compound & space group & system & theory & result \\
\hline
Zn$_{4}$Au$_{4}$Y$_{2}$CaSr & C2/m & (001) in-plane biaxial strain of -2.4% & DFT-r2SCAN & longest distance from Zn to its first shell of neighbours 2.636 Å; strain normal to the (001) plane 2.591 % \\
Zn2Ge2P2SbAs & P1 & +2.4% biaxial strain in the (001) plane & DFT-HSE06 & longest distance from Zn to its first shell of neighbours 2.649 Å; strain normal to the (001) plane -2.240 % \\
Zn$_{2}$Cd$_{2}$S$_{3}$Se & Cmm2 & uniaxially strained by +1.2% along [010] & DFT-r2SCAN & longest distance from Zn to its first shell of neighbours 2.463 Å; mean transverse strain -0.390 % \\
Zn$_{3}$Mg$_{2}$Se$_{4}$Te & Imm2 & at 2 GPa & DFT-r2SCAN & longest distance from Zn to its first shell of neighbours 2.584 Å; change in volume -3.324 % \\
Y2RuNiZn & Imm2 & -2% biaxial strain in the (001) plane & DFT-r2SCAN & longest distance from Zn to its first shell of neighbours 2.599 Å; strain normal to the (001) plane 1.936 % \\
Zn$_{4}$BeSeTe$_{4}$ & Imm2 & (100) in-plane biaxial strain of +1.5% & DFT-r2SCAN & longest distance from Zn to its first shell of neighbours 2.656 Å; strain normal to the (100) plane -0.917 % \\
Zn$_{2}$Mg$_{3}$O$_{5}$ & Immm & - & DFT-r2SCAN & longest distance from Zn to its first shell of neighbours 2.151 Å \\
Zn3TeS2 & I212121 & - & DFT-r2SCAN & longest distance from Zn to its first shell of neighbours 2.642 Å \\
CdZn$_{3}$SSe$_{2}$Te & P1 & uniaxially strained by -0.8% along [001] & DFT-r2SCAN & longest distance from Zn to its first shell of neighbours 2.617 Å; mean transverse strain 0.242 % \\
Zn$_{3}$PI$_{3}$ & Pm & uniaxially strained by -3.6% along [100] & DFT-r2SCAN & longest distance from Zn to its first shell of neighbours 2.309 Å; mean transverse strain 0.717 % \\
Zn$_{2}$Mg$_{2}$S$_{3}$Te & Amm2 & uniaxially strained by -2.4% along [010] & DFT-r2SCAN & longest distance from Zn to its first shell of neighbours 2.574 Å; mean transverse strain 0.742 % \\
AlZnCu$_{4}$ & C2/m & (100) in-plane biaxial strain of +0.75% & DFT-PBEsol & longest distance from Zn to its first shell of neighbours 2.686 Å; strain normal to the (100) plane -0.666 % \\